Task: estimate the DFT-HSE06 result for Zr4PtCu [I422].
Answer: computed energy band gap 0.00 eV

Task: estimate the DFT-PBEsol result for the (100) surface of Zr4NbN4 [I4/m] (14.1 Å film).
Answer: work function φ 2.62 eV

Task: estimate the DFT-r2SCAN result for an AuCuZn2(100) slab [Pmmn, no. 59] (11.0 Å thick layer).
Answer: work function φ 4.75 eV

Task: estimate the DFT-HSE06 result for HfPd3Al2 [P-3m1, no. 164].
Answer: computed energy band gap 0.00 eV

Q: What does N12-SX give for an ordered ZnSe0.5Te0.5(110) slab [I-42d, no. 122] (6.2 Å thick layer)?
A: The IP is 5.78 eV.

Task: estimate the PBEsol+D3(BJ) result for a MgBeSe2(11-20) slab [P3m1, no. 156] (7.8 Å thick layer).
Answer: IP 6.04 eV

Q: What does DFT-PBEsol give for CsZnAs [P-6m2, no. 187]?
A: The orientationally averaged effective hole mass (harmonic average) is 0.155 m_e, the G_VRH is 21.67 GPa, the VRH-averaged elastic modulus E is 53.40 GPa, the elastic stiffness c11 is 86.29 GPa and the elastic stiffness c12 is 27.63 GPa.

Task: estimate the DFT-HSE06 result for a film, in (10-10) orientation, of Mg6MnGa2 (film thickness ~14 Å, plane indexed on the ordered lattice, In replacing the outermost Ga atoms).
Answer: density of states N(E) averaged over approximately E_F ± 0.2 eV 0.381 states/eV per atom, spin polarization around the Fermi energy -2.61 % and highest spin magnetic moment among all atomic sites 4.332 μB

Task: estimate the DFT-r2SCAN result for a film, in (10-10) orientation, of YCuPb (thickness t ≈ 8 Å).
Answer: work function φ 4.46 eV

Task: estimate the r²SCAN+rVV10 result for O substituting for F in Rb2NbF6 [P-3m1] (1 in 18) (remark: doubtful: the cells may differ in a second way, such as a distortion that only some of them made, so their differences needn't come from the stated change).
Answer: density of states N(E) averaged over approximately E_F ± 0.4 eV 0.031 states/eV per atom

Task: estimate the DFT-PBEsol result for ZrTi2Pt4Si4 [Imm2].
Answer: longitudinal sound velocity v_l (polycrystalline) 5.438 km/s, S-wave velocity of the polycrystalline material 2.829 km/s and elastic-constant Debye temperature T_D 378.9 K

Q: What does MACE-MPA-0 (machine-learned potential) give for MoNiB2 [Pnma, no. 62]?
A: The average volume per atom is 9.1 Å^3/atom.

Task: estimate the DFT (LDA) result for a sheet of PtOF2 [Pca21] (1 layer).
Answer: conduction band minimum below the vacuum level 8.61 eV

Task: estimate the DFT-HSE06 result for Cs5AuAs2 [R-3m, no. 166].
Answer: computed maximum gap around the Fermi energy 1.292 eV and computed energy gap between occupied and unoccupied states 1.292 eV

Task: estimate the DFT-r2SCAN result for Ca2Cd2P3 [C2/m, no. 12].
Answer: average volume per atom 22.4 Å^3/atom

Task: estimate the DFT-r2SCAN result for a neutral vacancy on the Zr sublattice (site 3 of 3) in Zr5C4N [C2/m, no. 12] (30 atoms/cell).
Answer: average outward displacement of the defect's nearest neighbors 0.143 Å and largest displacement magnitude among host-lattice atoms 0.153 Å

Task: estimate the r²SCAN+SOC result for a neutral Pd-on-Pt antisite defect in Pt2Pd7 [P-62m, no. 189] (27 atoms/cell).
Answer: density of states N(E) averaged over approximately E_F ± 0.4 eV 1.604 states/eV per atom

Q: What does DFT-PBEsol give for an YScCu(110) slab [I4mm, no. 107] (11.7 Å thick layer)?
A: The work function φ is 3.11 eV.

Task: estimate the DFT-HSE06 result for Ti at the Al position in ordered Ga0.75Al0.25P0.75Sb0.25 [Amm2, no. 38] (site fraction 1/4).
Answer: computed energy gap between occupied and unoccupied states 0.976 eV, net spin magnetisation per cell 1 μB and highest spin magnetic moment among all atomic sites 0.827 μB

Task: estimate the DFT-HSE06 result for a B5N4P(100) slab [I-4, no. 82] (9.0 Å thick layer).
Answer: conduction band minimum below the vacuum level 3.25 eV

Task: estimate the MS0 result for Ti at the Au position in NbAu2 [P6/mmm, no. 191] (site fraction 1/18) (remark: doubtful: it includes the strain energy of another functional's geometry).
Answer: substitution energy E_sub 0.50 eV

Task: estimate the LAK result for an ordered Ga0.5Al0.5Sb(100) slab [Pmn21, no. 31] (13.0 Å thick layer).
Answer: conduction band minimum below the vacuum level 3.73 eV

Q: What does DFT-r2SCAN give for Bi at the Sn position in SnGeSi4 [I-4m2, no. 119] (site fraction 1/5) (remark: doubtful)?
A: The substitution energy E_sub is 1.21 eV.

Q: What does r²SCAN+D3(BJ) give for discandium trisulfide (Sc2S3) [P-3m1, no. 164]?
A: The conduction-band effective mass is 0.66 m_e.